anatase TiO2 with 1 B for Ti and 1 interstitial H in 16 formula units, lowest arrangement found, stress-free, space group P1 by r²SCAN+rVV10 (remark: not checked against measurements) => ⟨Ti–X⟩ bond length 1.942 Å, shortest bond distance involving titanium 1.799 Å, Ti effective coordination number 5.9, maximum displacement of titanium atoms from their ideal sites 0.13 Å, ⟨B–X⟩ bond length 1.377 Å, shortest bond distance involving boron 1.363 Å